Calculated properties

Task: estimate the LDA result for a neutral V vacancy in VW2Si6 in C222 (36-atom cell, from the pure elements) (remark: doubtful: it includes the strain energy of another functional's geometry).
Answer: ΔE_f 3.22 eV

Q: What does LAK give for the neutral Pt vacancy (VPt) (site 2 of 7) in Rh3Pt13 in Amm2, no. 38 (32-atom cell, Rh-rich) (remark: doubtful: it includes the strain energy of another functional's geometry)?
A: The ΔE_f is 0.04 eV.

Task: estimate the HSE result for a neutral N vacancy (next to 3 Sc and 3 Ti) in Sc3Ti5N8 in R-3m (32-atom cell, from the pure elements) (remark: doubtful: it includes the strain energy of another functional's geometry).
Answer: ΔE_f 3.67 eV

Task: estimate the MACE-MPA-0 (machine-learned potential) result for a neutral Cu vacancy in AgCu2Cl4 in P-42m (28-atom cell, from the pure elements).
Answer: ΔE_f 1.21 eV

Task: estimate the LDA result for the neutral N interstitial (N_i) in vanadium aluminum carbide MAX phase in P63/mmc, no. 194 (32-atom cell, from the pure elements) (remark: doubtful: it includes the strain energy of another functional's geometry).
Answer: ΔE_f -1.44 eV

Q: What does GGA-PBEsol give for the neutral Zn vacancy (VZn) (site 1 of 7) in Au3Zn13 in Amm2, no. 38 (32-atom cell, Zn-rich) (remark: doubtful)?
A: The ΔE_f is 0.27 eV.

Q: What does r²SCAN give for a neutral Cd-on-Te antisite defect (CdTe) (next to 1 Cd and 3 Zn) in Cd3Zn3S4Te2 in Cm, no. 8 (36-atom cell, from the pure elements)?
A: The ΔE_f is 2.27 eV.

Q: What does MACE-MPA-0 (machine-learned potential) give for a neutral Zn-on-Cd antisite (site 2 of 2) in Mg2Cd2Zn3S7 in P1 (28-atom cell, from the pure elements)?
A: The ΔE_f is -0.28 eV.

Q: What does HSE give for the neutral Mo vacancy (VMo) in Be12Mo in I4/mmm, no. 139 (52-atom cell, Mo-rich) (remark: doubtful: it includes the strain energy of another functional's geometry)?
A: The ΔE_f is 3.57 eV.

Task: estimate the HSE result for a neutral Fe-on-P antisite defect (FeP) in Fe5GaP in P4/mmm, no. 123 (28-atom cell, from the pure elements) (remark: doubtful: it includes the strain energy of another functional's geometry).
Answer: ΔE_f 2.32 eV

Task: estimate the GGA-PBEsol result for a neutral P vacancy (next to 2 Ga and 2 In) in In2Ga2P3Sb in P1 (32-atom cell, from the pure elements) (remark: doubtful: it includes the strain energy of another functional's geometry).
Answer: ΔE_f 1.58 eV

Task: estimate the r2SCAN+D4 result for the neutral P vacancy (VP) (site 6 of 6) in InGaAl4P6 in P3m1, no. 156 (36-atom cell, from the pure elements) (remark: doubtful: it includes the strain energy of another functional's geometry).
Answer: ΔE_f 4.36 eV

Task: estimate the LDA result for a neutral Sn vacancy (site 1 of 4) in a sheet of MgSn4ZnO6 (36-atom cell, from the pure elements) (remark: doubtful: it includes the strain energy of another functional's geometry).
Answer: ΔE_f 3.67 eV

Q: What does r²SCAN give for a neutral Sc-on-Sr antisite in Sr2ScRuO6 in C2/m (30-atom cell, from the pure elements) (remark: not the ground state; doubtful)?
A: The ΔE_f is -0.27 eV.

Task: estimate the r2SCAN+rVV10 result for the neutral O interstitial (O_i) in Co5NiSe8 in I-4m2, no. 119 (28-atom cell, from the pure elements) (remark: doubtful: it includes the strain energy of another functional's geometry).
Answer: ΔE_f -0.11 eV

Q: What does GGA-PBEsol give for the neutral Y vacancy (VY) (site 1 of 3) in ordered YIn0.2Al0.8 in P4/mmm, no. 123 (40-atom cell, from the pure elements)?
A: The ΔE_f is 1.88 eV.

Task: estimate the GGA-PBEsol result for a neutral Cr-on-Si antisite in CrSi in P4/nmm (32-atom cell, Cr-rich).
Answer: ΔE_f 1.37 eV

Q: What does GGA-PBEsol give for the neutral Ti vacancy (VTi) in Ti2WCo in P4/mmm, no. 123 (32-atom cell, from the pure elements)?
A: The ΔE_f is 3.54 eV.

Task: estimate the HSE result for a neutral Cu vacancy in MgCu2Zn10 in P-1 (26-atom cell, from the pure elements) (remark: doubtful: it includes the strain energy of another functional's geometry).
Answer: ΔE_f 0.55 eV

Task: estimate the GGA-PBEsol result for the neutral C interstitial (C_i) in Th7Te12 in P-6, no. 174 (38-atom cell, Te-rich).
Answer: ΔE_f 0.85 eV

Task: estimate the GGA-PBEsol result for a neutral Ru vacancy in Ru2Pt2NiAl5 in P4/mmm (40-atom cell, from the pure elements).
Answer: ΔE_f 1.62 eV

Task: estimate the MACE-MPA-0 (machine-learned potential) result for a neutral Pt vacancy (site 3 of 4) in Pt9Cu2In in P4/mmm (24-atom cell, from the pure elements).
Answer: ΔE_f 1.55 eV

Q: What does LDA give for a neutral P interstitial (P_i) in Zr5P2Se4 in C2/m, no. 12 (33-atom cell, from the pure elements) (remark: doubtful: it includes the strain energy of another functional's geometry)?
A: The ΔE_f is 0.95 eV.

Q: What does GGA-PBEsol give for the neutral Se vacancy (VSe) (site 2 of 2) in Sc4GeSe3 in I4/mmm, no. 139 (32-atom cell, from the pure elements)?
A: The ΔE_f is 3.95 eV.